Simulation summary

crystal	case	theory	remark	net Mo growth per cycle at 200 °C [atoms/nm²]
thermal-mode ALD Mo on Mo(110) (precursor: MoO2F2, co-reactant: HCOOH)	doses: 10 Pa for 2 s then 100 Pa for 10 s, with 5 s purges	a mean-field microkinetic model on rev-vdW-DF2 (worse than guessing on published processes)	this model missed its lab check; saturation is unsure, as dense layers rebuild the surface; no growth of Mo, with solid C favoured; that may be false, as this functional puts deposition too far uphill	0.00